{"compound": "CaBeF4", "space_group": "I41/a", "method": "PBEsol, fully quasi-harmonic", "PBEsol orientation-averaged coefficient of linear thermal expansion α at 300 K in the full quasiharmonic approximation [ppm/°C]": 17.9}
{"compound": "CsMnFeP2", "space_group": "Cmme", "system": "transition: Néel", "method": "r²SCAN linear response, Monte Carlo", "T_N (linear response) [K]": 446}
{"compound": "Li₃Zr₆Cl₁₁ (lithium zirconium chloride)", "space_group": "P3̄m1, #164", "method": "HSE06", "calculated electronic band gap [eV]": 0.93}
{"compound": "LuPS", "space_group": "Pnma, #62", "method": "HSE06", "calculated electronic band gap [eV]": 0.00}
{"compound": "NaCaBr₃ (sodium calcium bromide)", "space_group": "R3̄, #148", "method": "a fit to the RPA's screening (on r²SCAN's bands)", "screening wave vector [Å⁻¹]": 1.19}
{"compound": "CrP₂O₇", "space_group": "P2₁, #4", "method": "r²SCAN+rVV10", "enthalpy of formation [eV per atom]": -2.29}
{"compound": "K₂LiLaP₂ (potassium lithium lanthanum phosphide)", "space_group": "P4̄m2, #115", "method": "r2SCAN", "mean atomic volume [A^3/atom]": 29.4}
{"compound": "CsAlGe2S6", "space_group": "P1", "method": "PBE", "calculated electronic band gap [eV]": 2.48}